Calculated properties

Compound	Case	Theory	Remark	Standard Gibbs energy difference (products − reactants) at 25 °C [kJ/mol]
the aqueous conversion of [WO3(C3H4O3)]²⁻ (distorted trigonal bipyramidal, singlet, ligand bound by 1 alcohol O and 1 carboxyl O) to [WO2(C3H4O3)(OH)2]²⁻ (octahedral, singlet, ligand bound by 1 alcohol O and 1 carboxyl O)	balanced by liquid water; ligand, in any protonation state: L-lactate	PBE0-D3(BJ)/SMD//B3LYP-D4 with no outer waters	not checked against measurements	20.3
aqueous conversion of [Zr(C6H5O3)(OH)(H2O)4]²⁺ (pentagonal bipyramidal, singlet, ligand bound by 1 carbonyl O and 1 phenolic O) to [Zr(C6H5O3)(OH)(H2O)5]²⁺ (dodecahedral, singlet, ligand bound by 1 carbonyl O and 1 phenolic O)	balanced by liquid water; ligand, in any protonation state: maltolate	ωB97M-V/SMD//B3LYP-D4 with no outer waters	not checked against measurements	15.7
aqueous conversion of [Zr(C2H3O2)(OH)(H2O)5]²⁺ (dodecahedral, singlet, ligand bound by 2 carboxyl O) to [Zr(C2H3O2)(OH)(H2O)6]²⁺ (dodecahedral, singlet, ligand bound by 1 carboxyl O)	balanced by liquid water; ligand, in any protonation state: acetate	r2SCAN-D4/SMD//B3LYP-D4 with no outer waters	not checked against measurements	17.1
aqueous conversion of [Cu(C6H5N3)2(H2O)4]²⁺ (octahedral, doublet, ligand bound by 2 ring N, protonated at ring N ×2) to [Cu(C6H5N3)2(H2O)2]²⁺ (square planar, doublet, ligand bound by 2 ring N, protonated at ring N ×2)	balanced by liquid water; ligand, in any protonation state: benzotriazole	LC-ωPBE-D3(BJ)/SMD//B3LYP-D4 with no outer waters	not checked against measurements	7.0
aqueous conversion of [TeO(C2H5NO2)(OH)2] (seesaw, singlet, ligand bound by 1 carboxyl O, protonated at amine N) to [Te(C2H5NO2)(OH)4] (square pyramidal, singlet, ligand bound by 1 carboxyl O, protonated at amine N)	balanced by liquid water; ligand, in any protonation state: glycinate	PBE0-D3(BJ)/SMD//B3LYP-D4 with no outer waters	not checked against measurements	27.2
aqueous conversion of [WCl(OH)3(H2O)2] (distorted octahedral, triplet) to [WCl(OH)3(H2O)] (trigonal bipyramidal, triplet)	liquid water as the balancing species	ωB97M-V/SMD//B3LYP-D4 with no outer waters	not checked against measurements	12.8
aqueous conversion of [Ce(HO2)(O2)(H2O)5]⁺ (roughly capped square antiprismatic, singlet, ligand bound by 3 O and 1 OH, protonated at coordinated O) to [Ce(HO2)(O2)(H2O)3]⁺ (capped trigonal prismatic, singlet, ligand bound by 3 O and 1 OH, protonated at coordinated O)	balanced by liquid water; ligand, in any protonation state: peroxide	r2SCAN-D4/SMD//B3LYP-D4 with no outer waters	not checked against measurements	7.9
aqueous conversion of [Ru(H2PO4)2(OH)(H2O)3] (octahedral, doublet, ligand bound by 2 phosphoryl O, protonated at phosphoryl O ×4) to [Ru(HPO4)(H2PO4)(H2O)4] (octahedral, doublet, ligand bound by 2 phosphoryl O, protonated at phosphoryl O ×3)	balanced by liquid water; ligand, in any protonation state: phosphate	r2SCAN-D4/SMD//B3LYP-D4 with no outer waters	not checked against measurements	7.3
the aqueous conversion of [Ba(C4H4O6)(OH)(H2O)5]⁻ (distorted dodecahedral, singlet, ligand bound by 2 carboxyl O, protonated at alcohol O ×2) to [Ba(C4H4O6)(OH)(H2O)4]⁻ (capped trigonal prismatic, singlet, ligand bound by 2 carboxyl O, protonated at alcohol O ×2)	balanced by liquid water; ligand, in any protonation state: L-tartrate	r2SCAN-D4/SMD//B3LYP-D4 with no outer waters	not checked against measurements	4.6
aqueous conversion of [CeO(C2H5NO2)(H2O)5]²⁺ (pentagonal bipyramidal, singlet, ligand bound by 1 carboxyl O, protonated at amine N) to [Ce(C2H5NO2)(OH)2(H2O)4]²⁺ (dodecahedral, singlet, ligand bound by 2 carboxyl O, protonated at amine N)	balanced by liquid water; ligand, in any protonation state: glycinate	PBE0-D3(BJ)/SMD//B3LYP-D4 with no outer waters	not checked against measurements	12.0
aqueous conversion of [Zn(C2H6O7P2)(H2O)4] (octahedral, singlet, ligand bound by 2 phosphoryl O, protonated at alcohol O and phosphoryl O ×2) to [Zn(C2H6O7P2)(H2O)3] (trigonal bipyramidal, singlet, ligand bound by 2 phosphoryl O, protonated at alcohol O and phosphoryl O ×2)	balanced by liquid water; ligand, in any protonation state: 1-hydroxyethane-1,1-diphosphonate	r2SCAN-D4/SMD//B3LYP-D4 with no outer waters	not checked against measurements	14.0
aqueous conversion of [Ni(C3H4N2)2(OH)(H2O)3]⁺ (octahedral, triplet, ligand bound by 2 ring N, protonated at ring N ×2) to [Ni(C3H3N2)(C3H4N2)(H2O)4]⁺ (octahedral, triplet, ligand bound by 2 ring N, protonated at ring N)	balanced by liquid water; ligand, in any protonation state: imidazole	r2SCAN-D4/SMD//B3LYP-D4 with no outer waters	not checked against measurements	5.8
aqueous conversion of [Ru(C2H3O2)2(OH)(H2O)3] (octahedral, doublet, ligand bound by 2 carboxyl O) to [Ru(C2H3O2)2(OH)(H2O)2] (octahedral, doublet, ligand bound by 3 carboxyl O)	balanced by liquid water; ligand, in any protonation state: acetate	r2SCAN-D4/SMD//B3LYP-D4 with no outer waters	not checked against measurements	19.7
aqueous conversion of [Ce(C10H12N2O8)(OH)]²⁻ (roughly pentagonal bipyramidal, doublet, ligand bound by 2 amine N and 4 carboxyl O) to [Ce(C10H12N2O8)(OH)(H2O)]²⁻ (dodecahedral, doublet, ligand bound by 2 amine N and 4 carboxyl O)	balanced by liquid water; ligand, in any protonation state: ethylenediaminetetraacetate	PBE0-D3(BJ)/SMD//B3LYP-D4 with no outer waters	not checked against measurements	13.4
aqueous conversion of [Ni(C2H3O2)3(H2O)3]⁻ (octahedral, triplet, ligand bound by 3 carboxyl O) to [Ni(C2H3O2)3(H2O)]⁻ (octahedral, triplet, ligand bound by 5 carboxyl O)	balanced by liquid water; ligand, in any protonation state: acetate	LC-ωPBE-D3(BJ)/SMD//B3LYP-D4 with no outer waters	not checked against measurements	-12.8
aqueous conversion of [Si(C9H6NO)(OH)4]⁻ (trigonal bipyramidal, singlet, ligand bound by 1 phenolic O) to [Si(C9H6NO)(OH)4]⁻ (octahedral, singlet, ligand bound by 1 phenolic O and 1 ring N)	ligand, in any protonation state: 8-hydroxyquinolinate	r2SCAN-D4/SMD//B3LYP-D4 with no outer waters	not checked against measurements	3.6
the aqueous conversion of [WO2(C4H4O5)(OH)]⁻ (distorted octahedral, singlet, ligand bound by 1 alcohol O and 2 carboxyl O, protonated at carboxyl O) to [WO2(C4H4O5)(OH)]⁻ (trigonal bipyramidal, singlet, ligand bound by 1 alcohol O and 1 carboxyl O, protonated at carboxyl O)	ligand, in any protonation state: L-malate	ωB97M-V/SMD//B3LYP-D4 with no outer waters	not checked against measurements	10.2
aqueous conversion of [RuO2(H2PO4)(OH)(H2O)] (trigonal bipyramidal, singlet, ligand bound by 1 phosphoryl O, protonated at phosphoryl O ×2) to [RuO(HPO4)(OH)2] (square pyramidal, singlet, ligand bound by 2 phosphoryl O, protonated at phosphoryl O)	balanced by liquid water; ligand, in any protonation state: phosphate	PBE0-D3(BJ)/SMD//B3LYP-D4 with no outer waters	not checked against measurements; a closed shell was kept, though an open one is lower	5.2
aqueous conversion of [Ru(C10H12N2O8)(OH)]²⁻ (octahedral, doublet, ligand bound by 2 amine N and 3 carboxyl O) to [Ru(C10H12N2O8)(OH)(H2O)]²⁻ (octahedral, doublet, ligand bound by 2 amine N and 2 carboxyl O)	balanced by liquid water; ligand, in any protonation state: ethylenediaminetetraacetate	LC-ωPBE-D3(BJ)/SMD//B3LYP-D4 with no outer waters	not checked against measurements	21.7
the aqueous conversion of [TiF2(OH)3(H2O)]²⁻ (octahedral, doublet) to [TiF2(OH)3]²⁻ (trigonal bipyramidal, doublet)	balanced by liquid water	LC-ωPBE-D3(BJ)/SMD//B3LYP-D4 with no outer waters	not checked against measurements	-20.9
aqueous conversion of [Mn(C2H5O7P2)(H2O)4]⁻ (octahedral, sextet, ligand bound by 2 phosphoryl O, protonated at alcohol O and phosphoryl O) to [Mn(C2H5O7P2)(H2O)2]⁻ (square pyramidal, sextet, ligand bound by 3 phosphoryl O, protonated at alcohol O and phosphoryl O)	balanced by liquid water; ligand, in any protonation state: 1-hydroxyethane-1,1-diphosphonate	r2SCAN-D4/SMD//B3LYP-D4 with no outer waters	not checked against measurements	18.2
aqueous conversion of [Ti(C6H4O2)(H2O)4]⁺ (octahedral, doublet, ligand bound by 2 phenolic O) to [Ti(C6H5O2)(OH)(H2O)4]⁺ (octahedral, doublet, ligand bound by 1 phenolic O, protonated at phenolic O)	balanced by liquid water; ligand, in any protonation state: catecholate	LC-ωPBE-D3(BJ)/SMD//B3LYP-D4 with no outer waters	not checked against measurements	12.5
aqueous conversion of [V(C2H5NO2)(OH)(H2O)4]²⁺ (octahedral, triplet, ligand bound by 1 carboxyl O, protonated at amine N) to [V(C2H4NO2)(H2O)4]²⁺ (octahedral, triplet, ligand bound by 1 amine N and 1 carboxyl O)	balanced by liquid water; ligand, in any protonation state: glycinate	ωB97M-V/SMD//B3LYP-D4 with no outer waters	not checked against measurements	11.2
aqueous conversion of [Zn(C6H8N3O2)(H2O)3]⁺ (octahedral, singlet, ligand bound by 1 amine N, 1 carboxyl O and 1 ring N, protonated at ring N) to [Zn(C6H8N3O2)(H2O)2]⁺ (square pyramidal, singlet, ligand bound by 1 amine N, 1 carboxyl O and 1 ring N, protonated at ring N)	balanced by liquid water; ligand, in any protonation state: L-histidinate	LC-ωPBE-D3(BJ)/SMD//B3LYP-D4 with no outer waters	not checked against measurements	-4.6
aqueous conversion of [Bi(SO4)(OH)(H2O)5] (distorted pentagonal bipyramidal, singlet, ligand bound by 1 sulfuryl O) to [Bi(SO4)(OH)(H2O)4] (pentagonal bipyramidal, singlet, ligand bound by 2 sulfuryl O)	balanced by liquid water; ligand, in any protonation state: sulfate	PBE0-D3(BJ)/SMD//B3LYP-D4 with no outer waters	not checked against measurements	-5.4
aqueous conversion of [WO2(C2H2O3)(OH)]⁻ (distorted square pyramidal, singlet, ligand bound by 1 alcohol O and 1 carboxyl O) to [WO(C2H2O3)(OH)3]⁻ (octahedral, singlet, ligand bound by 1 alcohol O and 1 carboxyl O)	balanced by liquid water; ligand, in any protonation state: glycolate	ωB97M-V/SMD//B3LYP-D4 with no outer waters	not checked against measurements	21.5
aqueous conversion of [Fe(C3H2O4)3]³⁻ (octahedral, sextet, ligand bound by 6 carboxyl O) to [Fe(C3H2O4)3(H2O)]³⁻ (octahedral, sextet, ligand bound by 5 carboxyl O)	balanced by liquid water; ligand, in any protonation state: malonate	r2SCAN-D4/SMD//B3LYP-D4 with no outer waters	not checked against measurements	27.8
aqueous conversion of [Zr(C2H4NO2)2(OH)3]⁻ (pentagonal bipyramidal, singlet, ligand bound by 2 amine N and 2 carboxyl O) to [Zr(C2H4NO2)2(OH)3(H2O)]⁻ (dodecahedral, singlet, ligand bound by 2 amine N and 2 carboxyl O)	balanced by liquid water; ligand, in any protonation state: glycinate	ωB97M-V/SMD//B3LYP-D4 with no outer waters	not checked against measurements	28.3
aqueous conversion of [Fe(C2H5O7P2)(H2O)4]⁻ (octahedral, quintet, ligand bound by 2 phosphoryl O, protonated at alcohol O and phosphoryl O) to [Fe(C2H5O7P2)(H2O)5]⁻ (octahedral, quintet, ligand bound by 1 phosphoryl O, protonated at alcohol O and phosphoryl O)	balanced by liquid water; ligand, in any protonation state: 1-hydroxyethane-1,1-diphosphonate	ωB97M-V/SMD//B3LYP-D4 with 12 explicit outer waters and a learned potential's vibrations	not checked against measurements; unsure by about 10 kJ/mol	8.0
aqueous conversion of [Ni(C3H4N2)2(OH)(H2O)3]⁺ (octahedral, triplet, ligand bound by 2 ring N, protonated at ring N ×2) to [Ni(C3H4N2)2(OH)(H2O)]⁺ (square planar, singlet, ligand bound by 2 ring N, protonated at ring N ×2)	balanced by liquid water; ligand, in any protonation state: pyrazole	LC-ωPBE-D3(BJ)/SMD//B3LYP-D4 with no outer waters	not checked against measurements	36.8
aqueous conversion of [NiCl(H2O)5]²⁺ (octahedral, doublet) to [NiCl(H2O)5]²⁺ (octahedral, quartet)	-	PBE0-D3(BJ)/SMD//B3LYP-D4 with no outer waters	not checked against measurements; spin-contaminated	12.7
aqueous conversion of [Ga(C5H10NO2S)(H2O)4]²⁺ (octahedral, singlet, ligand bound by 1 amine N and 1 carboxyl O) to [Ga(C5H11NO2S)(OH)(H2O)4]²⁺ (octahedral, singlet, ligand bound by 1 carboxyl O, protonated at amine N)	balanced by liquid water; ligand, in any protonation state: L-methioninate	ωB97M-V/SMD//B3LYP-D4 with 12 explicit outer waters and a learned potential's vibrations	not checked against measurements; unsure by about 10 kJ/mol	11.0